Computed values

Formula	Symmetry	Case	Functional	Remark	Result
gas-phase reaction RuCp(SiH3)(CO)2 → Ru(SiH3)(CO)2 + Cp	-	-	a collision-limit estimate on PBE0-D3(BJ)	not checked against measurements	log10 of an upper bound on the high-pressure rate constant in s⁻¹ (200 °C) -28.0; log10 of an upper bound on the high-pressure rate constant in s⁻¹ (300 °C) -19.4; log10 of an upper bound on the high-pressure rate constant in s⁻¹ (400 °C) -13.4
transfer of one hydrogen atom from SiHCl3* to the surface, leaving SiCl3*, on O-modified CoSi(100) (Co/Si-terminated, 7.7 preadsorbed O/nm²)	-	1.17 nm² cell	RPBE//rev-vdW-DF2	the layer has a lower arrangement that the search missed; the surface itself rearranges; counts from the reactant's rearranged layer; the barrier may be too low, as DFT didn't follow the whole path	energy of the transition state relative to the gas-phase reactant 0.87 eV
(100) face of bare copper	-	ordered monolayer of the phosphonic acid C4H11O3P (R-PO(OH)2 → RPO3* + H2, R = butyl), 3.94 molecules per nm², 1 per cell	BEEF-vdW on rev-vdW-DF2 geometries	this kind of calculation missed its lab check; such changes were mostly too negative	change in work function on coating 0.16 eV
the reaction Al(N(CH3)2)(Cp)* → Al(N(CH3)2)* + (Cp)* on Al/Co-terminated CoAl(110)	-	-	harmonic transition-state theory on r²SCAN+rVV10//rev-vdW-DF2	the same calculation in rev-vdW-DF2 missed its lab check on barriers; the slab's lower magnetic state isn't used	log10 of the forward rate constant in s⁻¹ (200 °C) 7.7; log10 of the forward rate constant in s⁻¹ (300 °C) 8.8; log10 of the forward rate constant in s⁻¹ (400 °C) 9.5; log10 of the backward rate constant in s⁻¹ (300 °C, per site at unit coverages) 9.2
low-density non-crystalline InGaZnO4 (mass density 5.24 g/cm³)	-	O atom (bonded to 1 In, 1 Ga and 1 Zn; to 2 In, 1 Ga and 1 Zn without the defect; 3.74 Å from the defect) at interstitial H (charge -1; as H on metal; nearest metals In at 1.9 Å, In at 2.1 Å, Ga at 3.1 Å, Ga at 3.1 Å and Zn at 3.4 Å)	DFT-r2SCAN	such values missed their lab check; a learned potential made the glass; usually not the lowest form at this charge	quadrupole coupling C_Q of ¹⁷O -2.74 MHz; field-gradient asymmetry η 0.68
polar dissociation of an isolated S(NH2)2 molecule to H2NS⁺ and NH2⁻ by electron impact	-	-	ωB97M-V//ωB97X-D3(BJ)	not checked against measurements	thermochemical threshold energy at 0 K 10.54 eV
dissociation of an isolated SnH2(CO) molecule into SnH(CO) and H⁻ upon capture of a free electron	-	-	PBE0-D3(BJ)//ωB97X-D3(BJ)	not checked against measurements	thermochemical threshold energy at 0 K 1.79 eV
Ga-substituted Si3Ge (P-4m2, 6.25% of Ge atoms replaced, dopant density 7.5×10²⁰ cm⁻³)	-	ordered alloy, periodic array of neutral dopants, at the undoped r2SCAN lattice, no spin-orbit coupling	DFT-r2SCAN	not checked against measurements	Fermi level below the valence band edge (undoped host with as many holes in rigid bands) 0.285 eV; density of states at the Fermi level (undoped host with as many holes in rigid bands) 4.4e+21 per eV per cm³
CF2 adsorbed on fluorinated bixbyite Y2O3(111), with 3.1 bridging F per nm²	-	coverage 0.52 per nm², intact	r²SCAN+rVV10	at best metastable, as a reacted form is lower in r2SCAN+rVV10	deformation energy of the surface 0.82 eV; deformation energy of the adsorbate 0.93 eV; interaction energy of the deformed adsorbate and surface -4.11 eV; nonlocal dispersion term of the adsorption energy -0.21 eV; zero-point energy change on adsorption 0.07 eV; highest harmonic wavenumber of the adsorbate 1124 cm-1
Bi	R-3m	cleavage along the (01-12) plane, A7 structure, cut between atomic planes 3.07 Å apart	RPBE on rescaled r²SCAN geometries	not checked against measurements	rigid work of separation (both faces together, unrelaxed) 0.667 J/m²; peak traction (in rigid separation, estimated at r2SCAN's peak opening) 5.12 GPa
hydrogenated amorphous silicon carbonitride (SiCN:H) with 39% H (modelled as Si36N22C28H54)	-	reaction Si-N + HF → Si-F + H-N of one molecule with one Si-N bond, at one 1.77 Å bond picked for a low transition state, with the attacked Si bonded to 1 H and 3 N, and the leaving N to 1 H and 2 Si at angles of 114° and 126° to the bond, before the molecule comes	r²SCAN+rVV10	the glass is a bond-switching model	Bader charge of the attacked Si 2.97 e; Bader charge of the leaving N -1.94 e
Si→Ni substitution (Si in place of Ni) at the Σ3 (112)[1-10] symmetric tilt GB in CsCl-structure NiAl	-	one solute atom per 0.80 nm²	DFT-r2SCAN	not checked against measurements	Rice-Wang change in the work of separation per solute atom (negative if embrittling) (solute at its most stable site on either fracture surface) -1.84 eV; change in the work of separation per area (solute at its most stable site on either fracture surface) -0.37 J/m²; free-surface segregation energy from a substitutional site in bulk NiAl (negative if bound) (solute at its most stable site on either fracture surface) -2.43 eV